First-principles data

We ran r²SCAN+rVV10 on fcc Au(111) on rhombohedral MgCN<sub>2</sub>(01-12) (remark: this method failed a lab check: work of separation) and found that its work of separation is 0.606 J/m².

When PbFCl-type LaSF(001) on cubic Si(100), fit 4 is calculated with r²SCAN+rVV10, the shortest distance across is 2.26 Å and the interface dipole is -0.0771 eV.

When a film of rhombohedral SnSb<sub>2</sub>Te<sub>4</sub>(0001) on cubic Si(111) is calculated with r²SCAN+rVV10 with HSE06 band edges, the valence offset (film less substrate) is 0.356 eV and the conduction offset (film less substrate) is -0.542 eV.

We ran r²SCAN+rVV10 on cubic PbTe(100) on cubic Si(110), fit 3 and found that its work of separation is 0.996 J/m², its shortest distance across is 2.58 Å and its interface dipole is -0.751 eV.

We ran r²SCAN+rVV10 with HSE06 band edges on a film of rhombohedral RbNdSe<sub>2</sub>(10-14) on zircon-type HfSiO<sub>4</sub>(101) (remark: 4f levels left out) and found that its valence offset (film less substrate) is 2.91 eV and its conduction offset (film less substrate) is -1.87 eV.

When the junction between GaAs and Al<sub>0.125</sub>Ga<sub>0.875</sub>As<sub>0.9375</sub>Sb<sub>0.0625</sub> on a (001) GaAs substrate is calculated with HSE06 with spin–orbit coupling, the electron barrier from the first layer into the second is 0.0516 eV, the hole barrier from the first layer into the second is -0.0467 eV, the calculated first layer's gap is 1.30 eV and the calculated second layer's gap is 1.31 eV.

When rock-salt MgO(100) on rhombohedral Sb<sub>2</sub>Te<sub>3</sub>(0001) is calculated with r²SCAN+rVV10, the work of separation is 0.322 J/m², the shortest distance across is 3.38 Å and the interface dipole is -0.133 eV.

When a film of orthorhombic SrHfO<sub>3</sub>(010) on orthorhombic SrSnO<sub>3</sub>(010) is calculated with r²SCAN+rVV10 with HSE06 band edges, the valence offset (film less substrate) is 0.0409 eV and the conduction offset (film less substrate) is 2.21 eV.

We ran r²SCAN+rVV10 with HSE06 band edges on a film of cubic MgS(100) on cubic ZnSe(110), fit 2 and found that its valence offset (film less substrate) is -0.410 eV and its conduction offset (film less substrate) is 1.08 eV.

When a Zr contact on CdTe(001) is calculated with r²SCAN with HSE06 band edges (remark: this method failed a lab check: a barrier's change between two contacts on one III–V crystal; this method failed a lab check: a barrier's change between two nitrides or other such compounds on Si or Ge), the electron barrier is 0.454 eV and the hole barrier is 0.789 eV.

When hexagonal NaLa<sub>2</sub>(CO<sub>3</sub>)<sub>3</sub>F [P-6m2] is calculated with DFT-r2SCAN, the formation energy is -2.55 eV per atom.

We ran r²SCAN+rVV10 with HSE06 band edges on a bilayer with CdCl<sub>2</sub> on top of ZrNI (remark: this method failed a lab check: barrier for holes) and found that its hole barrier from the lower sheet into the upper is 3.58 eV.

We ran r²SCAN with HSE06 band edges on a Cu contact on ZnSe(001) (remark: this method failed a lab check: a barrier's change between two contacts on one III–V crystal; this method failed a lab check: a barrier's change between two nitrides or other such compounds on Si or Ge) and found that its electron barrier is 0.941 eV and its hole barrier is 1.35 eV. In the lab, Cu on ZnSe shows a Schottky barrier for electrons of 1.1 eV (300 K, vacuum cleaved, photoresponse).

When the junction between PbTiO<sub>3</sub> and Ba<sub>0.5</sub>Sr<sub>0.5</sub>TiO<sub>3</sub> on a (001) NdScO<sub>3</sub> substrate is calculated with a dielectric-dependent hybrid with spin–orbit coupling, the hole barrier from the first layer into the second is 0.799 eV, the calculated first layer's gap is 2.33 eV and the calculated second layer's gap is 3.18 eV.

When the junction between PbZr<sub>0.5</sub>Sn<sub>0.5</sub>O<sub>3</sub> and PbSnO<sub>3</sub> on a (001) KTaO<sub>3</sub> substrate is calculated with a dielectric-dependent hybrid with spin–orbit coupling (remark: this method failed a lab check: barrier for electrons), the electron barrier from the first layer into the second is -0.0961 eV.

We ran r²SCAN+rVV10 on hexagonal MnTe(11-20) on cubic BeS(100) and found that its work of separation is 1.12 J/m², its shortest distance across is 2.51 Å and its interface dipole is -0.428 eV.

When cubic PbSe(110) on rhombohedral TlBiS<sub>2</sub>(10-14) is calculated with r²SCAN+rVV10, the work of separation is 0.499 J/m², the shortest distance across is 2.88 Å and the interface dipole is 0.224 eV.

We ran r²SCAN+rVV10 on Pmc21 AlInN2(010) [wurtzite (10-10)] on P4/nmm CaHBr(001), fit 2 and found that its work of separation is 0.307 J/m², its shortest distance across is 3.06 Å and its interface dipole is 0.401 eV.

When tetragonal Sn(110) on α-Pa(110) is calculated with r²SCAN+rVV10, the work of separation is 2.27 J/m², the shortest distance across is 3.15 Å and the contact potential is 0.835 eV.

We ran dielectric-dependent PBE0 on the GaN–a-Al<sub>0.7</sub>Y<sub>0.3</sub>O<sub>1.5</sub> interface (remark: a learned potential made the glass) and found that its calculated insulator gap is 6.58 eV.

We ran r²SCAN+rVV10 on rhombohedral Sb(0001) on c-BN(110) and found that its shortest distance across is 3.40 Å and its interface dipole is 0.0759 eV.

We ran r²SCAN+rVV10 with HSE06 band edges on a hexagonal SrAg<sub>5</sub>(0001) contact to tetragonal AlInP<sub>2</sub>(100) [zincblende (110)] (remark: this method failed a lab check: a barrier's change between two metals on one substrate) and found that its electron barrier is 1.08 eV and its hole barrier is 1.11 eV.

When a bilayer with BN on top of ZrSe<sub>3</sub> is calculated with r²SCAN+rVV10 with HSE06 band edges (remark: this method failed a lab check: barrier for holes), the hole barrier from the lower sheet into the upper is 0.913 eV.

We ran r²SCAN+rVV10 on Fd-3m SrPd2(100) on Pnma TiSi(110) and found that its work of separation is 2.55 J/m², its shortest distance across is 2.30 Å and its contact potential is -0.280 eV.